Calculated properties

Within r2SCAN, ZrPd2Au in I4/mmm, #139 (at a pressure of 5 GPa) is found to have a lowest optical phonon at the zone centre (negative if imaginary) of 126.9 cm⁻¹.
Within vdW-DF3-opt1, SiAsS in P-1, #2 (+2.4% uniaxial strain parallel to [100]) is found to have a lowest optical phonon at the zone centre (negative if imaginary) of 105.0 cm⁻¹.
BaPd in P63/mmc, #194 was studied in PBEsol, where its lowest optical phonon at the zone centre (negative if imaginary) equals 56.35 cm⁻¹.
MgCoGa in I4mm, #107 was studied in PBEsol, where its lowest optical phonon at the zone centre (negative if imaginary) equals 191.4 cm⁻¹.
Within PET-OMat-S (machine-learned potential), SnPb3STeSe2 in Pmm2, #25 (+2% [100] uniaxial strain, lateral dimensions fixed) is found to have a lowest optical phonon at the zone centre (negative if imaginary) of -44.86 cm⁻¹.
Li3H3As2 in Pm, #6 was studied in PET-OMat-S (machine-learned potential), where its lowest optical phonon at the zone centre (negative if imaginary) equals -206.9 cm⁻¹.
Within GFN1-xTB (tight binding), Ti6C in P-31m, #162 is found to have a lowest optical phonon at the zone centre (negative if imaginary) of 164.8 cm⁻¹.
Within PBEsol, Ti6Si2As in P-62m, #189 is found to have a lowest optical phonon at the zone centre (negative if imaginary) of 135.3 cm⁻¹, a resistivity from phonons at 300 K (in the basal plane) of 60.48 μΩ cm, a resistivity from phonons at 300 K (along c) of 14.96 μΩ cm, an electron-phonon coupling constant λ of 0.137 and an electrons' mean free path at 300 K of 10.05 nm.
Ga3AlP2Sb2 in R3m (+1.2% uniaxial strain along [11-20]) was studied in PBEsol, where its lowest optical phonon at the zone centre (negative if imaginary) equals 38.59 cm⁻¹.
Within SevenNet-0 (machine-learned potential), ordered HgSn0.5Ge0.5P2 in I-4, #82 (fixed Hg2SnGeAs4 cell) is found to have a lowest optical phonon at the zone centre (negative if imaginary) of 23.14 cm⁻¹.
CoPt2Al4 in R-3m, #166 (+2.4% equibiaxial strain in (0001), other strain components zero) was studied in MACE-MPA-0 (machine-learned potential), where its lowest optical phonon at the zone centre (negative if imaginary) equals 64.86 cm⁻¹.
Within PBEsol, LiNbO3-type zinc metagermanate in R3c, #161 (sheared by +3.6% between the [1-100] and [11-20] axes) is found to have a lowest optical phonon at the zone centre (negative if imaginary) of 122.8 cm⁻¹, a mean electronic relative permittivity of 4.855 and a long-wavelength refractive index (mean over directions) of 2.203.
ordered CdS0.75Se0.25 in I4/mmm, #139 (+1% uniaxial strain parallel to [100]) was studied in r2SCAN, where its lowest optical phonon at the zone centre (negative if imaginary) equals 47.31 cm⁻¹.
Within r2SCAN, Ta4Cr in R-3m, #166 is found to have a lowest optical phonon at the zone centre (negative if imaginary) of 124.3 cm⁻¹.
NiGaF6 in R-3 was studied in r2SCAN, where its lowest optical phonon at the zone centre (negative if imaginary) equals 152.6 cm⁻¹.
Within r2SCAN+D3(BJ)-ATM, Cd4SnSiO8 in I-4 is found to have a lowest optical phonon at the zone centre (negative if imaginary) of 45.70 cm⁻¹, a mean electronic relative permittivity of 3.841 and a long-wavelength refractive index (mean over directions) of 1.960.
Within SevenNet-0 (machine-learned potential), SrCuAsF in P4/nmm, #129 (sheared by +1.12% between the [100] and [001] axes) is found to have a lowest optical phonon at the zone centre (negative if imaginary) of 56.12 cm⁻¹.
BaBSe3 in P1, #1 was studied in r2SCAN, where its lowest optical phonon at the zone centre (negative if imaginary) equals 37.80 cm⁻¹, its mean electronic relative permittivity equals 5.008 and its long-wavelength refractive index (mean over directions) equals 2.238.
Ba4N2FI in R-3m, #166 was studied in PET-MAD-S 1.6 (machine-learned potential), where its lowest optical phonon at the zone centre (negative if imaginary) equals 30.23 cm⁻¹.
Within BEEF-vdW, ordered Hf0.5Ti0.5SeTe in P-3m1, #164 is found to have a lowest optical phonon at the zone centre (negative if imaginary) of 19.20 cm⁻¹.
Within r2SCAN, MgHfF6 in R-3, #148 (fixed MgTiF6 cell) is found to have a lowest optical phonon at the zone centre (negative if imaginary) of 120.4 cm⁻¹.
Be2Hg5Te7 in R3m was studied in PBEsol, where its lowest optical phonon at the zone centre (negative if imaginary) equals 14.96 cm⁻¹.
CsNbO3 (cesium niobate) in R3m, #160 was studied in WC, where its lowest optical phonon at the zone centre (negative if imaginary) equals 153.4 cm⁻¹.
MgMoN2 in P63/mmc, #194 (+4.5% equibiaxial strain in (10-10), other strain components zero) was studied in HSE06, where its lowest optical phonon at the zone centre (negative if imaginary) equals 94.83 cm⁻¹.